When the gas-phase adduct of Ru(CO)$_4$ with SiH$_2$Cl$_2$ preceding oxidative addition to form RuH(SiHCl$_2$)(CO)$_4$ (singlet) is calculated with ωB97M-V//ωB97X-D3(BJ) (remark: not checked against measurements), the H − H(separated reactants) at 298 K is -32.5 kJ mol⁻¹.
We ran DFT-r2SCAN on an O atom (bonded to 4 In; 2.65 Å from the defect) at interstitial H (charge -1; as a hydroxyl; nearest metals Ga at 2.4 Å, In at 2.4 Å, Zn at 2.6 Å, In at 2.8 Å and In at 3.1 Å) in amorphous In-Ga-Zn oxide (In:Ga:Zn = 10:1:1) (remark: such values missed their lab check; a learned potential made the glass; metals trap two of the electrons, and in HSE06 such forms are almost never as stable as charge +1; includes a lasting rearrangement of the glass) and found that its electric quadrupole coupling constant C_Q of the O-17 nucleus is -3.17 MHz and its electric field gradient asymmetry parameter is 0.26.
When N on O's site next to a vacancy of O in monoclinic ZrO2 (P21/c) (charge 0, spin 1/2, on the O site with 4 Zr at a mean 2.21 Å and the O site with 3 Zr at a mean 2.09 Å, about C1 symmetry, nucleus: Zr with 5 O at 2.06 to 2.29 Å and 1 N at 2.09 Å, 3.48 Å from the atom with the most spin) is calculated with DFT-HSE06, the local spin population from Voronoi analysis is 0.187 electrons, the s-projected spin magnetization within the atom's PAW sphere is 0.012 electrons, the integrated p spin density inside the atomic PAW sphere is 0.004 electrons, the N$_d$↑ − N$_d$↓ in the atom's PAW sphere is 0.076 electrons and the N$_f$↑ − N$_f$↓ in the atom's PAW sphere is 0.001 electrons.
We ran HSE06 + transition-state theory with a kT/h prefactor on a regular In-O bond near the interface of amorphous Al2O3 on amorphous InGaZn4O7 (2.0 Å into the amorphous InGaZn4O7 from interface 2, total charge 0, reaction: In-O + H2O → In-OH + H-O) (remark: one path at one site in one model; more than one step, with one saddle converged; not checked against measurements) and found that its decadic logarithm of the forward rate constant in 1/s, corrected for zero-point energy, at 125 °C is 6.2, its decadic logarithm of the forward rate constant in 1/s, corrected for zero-point energy, at 400 °C is 9.2, its common logarithm of the zero-point-corrected back-reaction rate in s⁻¹ at 125 °C is 6.6 and its common logarithm of the zero-point-corrected back-reaction rate in s⁻¹ at 400 °C is 9.4.
We ran r2SCAN with semicore states on an O atom (bonded to 3 Ga at 1.83 to 2.01 Å) in amorphous Ga2O3 (defect-free, quenched sample 4) (remark: such values missed their lab check; a learned potential made the glass) and found that its electric quadrupole coupling constant C_Q of the O-17 nucleus is 6.23 MHz.
We ran transition-state theory on r2SCAN+rVV10 (no better than guessing on published processes) on the initial uptake of bis(2,4-dimethylpentadienyl)ruthenium after the inhibitor aniline (100 Pa; a layer with a one-molecule gap in each cell wherever it stays) on bare Ru(0001) vs. amorphous Si$_3$N$_4$ (4.3 nm⁻² NH$_2$, 4.3 nm⁻² NH) (precursor at 10 Pa) (remark: this method missed its lab check on sticking probabilities; first steps on ideal surfaces, not a film's selectivity; one patch of a glass that a learned potential made; the slab has a lower form; this approach missed its lab check on selectivity; uptake on Ru(0001) may be too high) and found that its base-10 logarithm of the uptake rate on Ru(0001) relative to Si$_3$N$_4$ at 150 °C is 13.4, its base-10 logarithm of the uptake rate on Ru(0001) relative to Si$_3$N$_4$ at 250 °C is 10.5 and its base-10 logarithm of the uptake rate on Ru(0001) relative to Si$_3$N$_4$ at 350 °C is 8.7.
We ran HISS on interstitial O in amorphous InGaZnO4 (at a site where it rests at charge 0 as a peroxide ion, with O bonded to Ga at 1.99 Å, Zn at 2.06 Å, In at 2.30 Å, and O bonded to Zn at 1.99 Å, Zn at 2.20 Å) (remark: a learned potential made the glass; not checked against measurements, and a related check on crystals missed; a single hole may be bound too weakly; one site in one model) and found that its effective correlation energy U is -1.04 eV.
We ran ωB97M-V//r2SCAN+rVV10 on Cr(CO)6 adsorbed on amorphous SiO2 with 4.1 OH per nm² (coverage 0.69 per nm², intact) (remark: the same calculation in r2SCAN+rVV10 missed its lab check; one small patch, and a learned potential made the glass; the surface is metastable, as it has a lower form) and found that its adsorption energy E$_{ads}$ (negative = exothermic) is -0.75 eV.
We ran rev-vdW-DF2 on CH$_3$F on Si-terminated tetragonal MoSi$_2$(112) (remark: this method missed its lab check) and found that its E$_{ads}$ (negative if bound) is -0.22 eV and its ΔE$_f$ (vs. CH$_4$(g), HF(g), H$_2$(g)) is 0.89 eV.
When the gas-phase DI process e⁻ + ReO(OH) → 2e⁻ + ReO⁺ + OH is calculated with r2SCAN-D4//ωB97X-D3(BJ) (remark: not checked against measurements; a ground state's spin is unsure), the reaction threshold energy from thermochemistry at 0 K is 13.48 eV.
When Si(OEt)4 adsorbed on hydroxylated monoclinic HfO2(-111), with 2.3 terminal OH and 2.3 bridging OH per nm² (coverage 0.76 per nm², intact) is calculated with ωB97M-V//r2SCAN+rVV10 (remark: not checked against measurements), the adsorption energy E$_{ads}$ (negative = exothermic) is -2.75 eV.
When a Ti vacancy in a stack of monoclinic HfO2(001) between Ti3AlC(001) electrodes (in the electrode's outer plane at interface 1, at a site bonded to 4 Al + 1 C + 1 O, 7.5×10¹³ per cm²) is calculated with LAK (remark: one site in one model; includes another atom's leaving its site; another form of the defect shifts it differently; only its sign was checked against measurements), the shift of the metal/oxide barrier for electrons (positive toward higher effective work function) is 0.02 eV.
When Mo(C6H6)2 adsorbed on amorphous WO$_3$ slab with a surface OH density of 4.1 per nm², modeling the native oxide on tungsten (1.46 nm² cell) is calculated with transition-state theory on HSE06-D3(BJ)//r2SCAN+rVV10 (remark: not checked against measurements; a structure isn't fully relaxed; an electron probably moves on adsorption; its electronic state is in doubt; may be too low, as electrons probably enter the slab's coarsely sampled conduction band; one patch of a glass that a learned potential made; the adsorbed molecule is an ion), the k$_B$ T² d ln k$_{des}$/dT for molecular desorption at 250 °C is 1.26 eV, the log10[k$_{des}$,mol (s⁻¹)] at 150 °C is 1.5, the log10[k$_{des}$,mol (s⁻¹)] at 250 °C is 4.4, the log10[k$_{des}$,mol (s⁻¹)] at 350 °C is 6.3 and the log10[k$_{des}$,mol (s⁻¹)] at 450 °C is 7.7.
We ran r2SCAN+rVV10 on the etch reaction MnCl2(s) + CO(g) → MnCl2(CO)(g) of bulk solid MnCl$_2$ (R-3m) and found that its overall reaction energy per atom removed is 1.90 eV.
When gaseous WCl2Br3 (name: tribromodichlorotungsten) is calculated with ωB97M-V//ωB97X-D3(BJ) (remark: not checked against measurements; far from the other functionals), the vertical ionization energy is 8.77 eV, the adiabatic ionization energy (AIE) is 8.59 eV, the EA_adiab is 3.71 eV and the E(neutral) − E(anion) at the anion's equilibrium geometry is 3.85 eV.
When the reaction Bi (adatom) + As (top layer) → Bi (top layer) + As (adatom) (an adatom's exchange into the top layer) on clean GaAs(110) (1.35 nm² cell) is calculated with rev-vdW-DF2//r2SCAN+rVV10 (remark: not checked against measurements; a lower path may exist), the activation barrier is 1.36 eV and the E$_a$,rev is 0.59 eV.
When an O vacancy with added Cl near the interface of orthorhombic Hf0.5Zr0.5O2(100) on amorphous SiO2 (0.7 Å into the orthorhombic Hf0.5Zr0.5O2 from interface 1) is calculated with DFT-HSE06 (remark: one site in one model; this method missed its lab check), the trap energy above the o-Hf$_{0.5}$Zr$_{0.5}$O$_2$ valence band maximum, +1/0 transition is 5.21 eV and the trap energy above the o-Hf$_{0.5}$Zr$_{0.5}$O$_2$ valence band maximum, 0/-1 transition is 5.42 eV.
When rhombohedral intermetallic Hf$_2$Be$_{17}$ (R-3m) (r2SCAN structure) is calculated with DFT-HSE06, the v$_F$ (Fermi-surface average) is 7.44 ×10⁵ m/s.
We ran B2GP-PLYP-D3(BJ)//ωB97X-D3(BJ) on the gas-phase dissociative ionization e⁻ + Hf(NH2)2(NMe2) → Hf(NH2)2 + NMe2⁺ + 2 e⁻ (remark: not checked against measurements; the spin-orbit correction may lower a closed shell slightly too much; a ground state's spin is unsure; the ion is taken intact, though it has a lower isomer) and found that its reaction threshold energy from thermochemistry at 0 K is 12.67 eV.
When CH$_2$OH adsorbate on the silicon-terminated (111) face of TiSi$_2$ in the C54 structure is calculated with RPBE//rev-vdW-DF2 (remark: the same calculation in rev-vdW-DF2 missed its lab check), the ΔE$_f$ (vs. CH$_4$(g), H$_2$O(g), H$_2$(g)) is 1.81 eV.
We ran PBEsol on HSE06 geometries on the (B$_{C}$ + V$_{C}$) complex in 4H-silicon carbide (4H polytype, charge 0, spin 1/2, on the quasi-cubic site of C and the quasi-cubic site of C, about C1 symmetry, nucleus: Si with 3 C at 1.86 to 1.92 Å, 3.01 Å from the atom with the most spin) and found that its local spin population from Voronoi analysis is 0.095 electrons.
We ran collision-limit rate theory on ωB97M-V//ωB97X-D3(BJ) on the gas-phase ligand exchange Al(CH3CH(CH3)O)(CH3)2 + AlH3 → AlH(CH3)2 + AlH2(CH3CH(CH3)O) (remark: not checked against measurements; no saddle was found, and the real rate may be far lower; the pair may be trapped as a complex) and found that its common logarithm of an upper bound on the second-order rate coefficient in cm³ molecule⁻¹ s⁻¹ at 100 °C in the infinite-pressure limit is -9.5, its common logarithm of an upper bound on the second-order rate coefficient in cm³ molecule⁻¹ s⁻¹ at 200 °C in the infinite-pressure limit is -9.4, its common logarithm of an upper bound on the second-order rate coefficient in cm³ molecule⁻¹ s⁻¹ at 300 °C in the infinite-pressure limit is -9.4 and its common logarithm of an upper bound on the second-order rate coefficient in cm³ molecule⁻¹ s⁻¹ at 400 °C in the infinite-pressure limit is -9.3.
We ran HISS on O vacancy near the amorphous SiO$_2$/amorphous InGaZnO$_4$ interface (2.2 Å into the amorphous InGaZnO4 from interface 2, at a site bonded to 1 Ga + 2 Zn) (remark: one site in one model; a metastable level in HSE06; the glass itself may hold the carrier; the same calculation in HSE06 missed its lab check) and found that its +1/0 trap level above the valence band edge of amorphous InGaZnO$_4$ is 2.72 eV.
We ran rev-vdW-DF2 on HCOOH* dissociation to COOH* + H* on Cl/Mo(110) with 8.9 Cl atoms/nm² (1.12 nm² cell) (remark: the layer rearranges into a higher form than its reference, and a lower one may exist) and found that its breaking C-H bond distance at the TS is 1.49 Å, its magnitude of the TS imaginary frequency with the slab atoms held fixed is 629 cm^-1, its transition-state net Bader charge of the adsorbate is -0.85 e and its change in forward activation energy on including zero-point energy is -0.13 eV.
When the etch step (*N)2(*NH)Si(NH2) + HI(g) → (*N)2(*NH)SiI + NH3(g) (HI replacing NH2) on β-Si$_3$N$_4$(0001) surface with 6.0 NH$_2$ and 6.0 NH groups per nm² (1.50 nm² cell) is calculated with r2SCAN+rVV10, the product-state length of the new Si-I bond is 2.55 Å.
We ran RPBE ΔSCF on r2SCAN+rVV10 geometries on an O atom (bonded to C and Si, and to Ti of the surface) of intact adsorbed SiMe3(OMe) on clean TiN(100) (coverage 0.86 per nm²) (remark: its lab check passed, but had no case like this; the hole is probably overscreened in this small cell) and found that its O 1s core-electron binding energy (CEBE) from E$_F$ on a scale anchored to one measured line is 533.91 eV.
We ran PBEsol ΔSCF on r2SCAN geometries on an O atom (bonded to 5 Ti at 2.05 to 2.23 Å; 0.1 Å from the defect's centre; in the electrode's outer plane) at an N vacancy (in the electrode's outer plane) in a stack of TiN(001)/amorphous HfO$_2$/TiN(001) with an excess of 5.2 O atoms nm⁻² (remark: atoms' shifts narrowly missed their lab check; one small model of the interface; the stack has a lower, rebuilt form; atoms move off their sites) and found that its O 1s binding energy shift with respect to the same atom without the defect is 1.06 eV, its O 1s chemical shift due to initial-state effects, relative to the same atom in the defect-free system is 1.23 eV and its final-state contribution to the O 1s core-level shift relative to the same atom without the defect is -0.17 eV.
We ran harmonic transition-state theory on rev-vdW-DF2 on the reaction CH3NCH2* → CH3NCH* + H* on Al-terminated RuAl(100) (remark: this method missed its lab check on barriers) and found that its log10 k$_{fwd}$ (s⁻¹) at 200 °C is 9.3, its log10 k$_{fwd}$ (s⁻¹) at 300 °C is 10.1, its log10 k$_{fwd}$ (s⁻¹) at 400 °C is 10.6, its common logarithm of the rate constant of the back reaction in s⁻¹ per site, at 300 °C and unit coverages is 9.8 and its log10 of the reaction probability per incident gas molecule at 300 °C is 0.0.
We ran r2SCAN+rVV10 on a free-standing (100) film of 2 cation layers cut from α-PbO2-type (Pbcn) TiO2 (indexed on a 4.5 × 5.5 × 4.9 Å cell, bare) (remark: not checked against measurements; the film left that phase as it relaxed, and what it became depends on the search) and found that its ⟨d$_M$–O⟩ for surface μ_2-O is 1.81 Å, its Bader partial charge averaged over surface oxygen atoms bridging 2 cations is -1.04 e, its ⟨d$_M$–O⟩ for surface μ_3-O is 1.95 Å and its Bader partial charge averaged over surface oxygen atoms bridging 3 cations is -1.20 e.
When an ordered monolayer of the thiol C4H10S (R-SH → RS* + ½ H2, R = butyl) on pristine Cu(111) (5.21 molecules per nm², 2 per cell) is calculated with r2SCAN+rVV10 on rev-vdW-DF2 geometries (remark: this kind of calculation missed its lab check; without the metal adatoms that real thiolates bind; such changes were mostly too negative), the work function change upon coating is -1.50 eV.
We ran r2SCAN+rVV10 on w-Zn$_{0.67}$Mg$_{0.33}$O with 12.5% Ga and 6.25% compensating vacancies on the cation sublattice (stress-free, one quasi-random Zn23Mg16Ga6O48 cell) (remark: not checked against measurements) and found that its static dielectric constant perpendicular to c at fixed strain is 7.17 and its low-frequency dielectric constant for E ∥ c, clamped cell is 9.97.
When the gas-phase dissociative ionization e⁻ + CHBrI2 → CHI2⁺ + Br + 2 e⁻ is calculated with ωB97M-V//ωB97X-D3(BJ), the reaction threshold energy from thermochemistry at 0 K is 10.26 eV.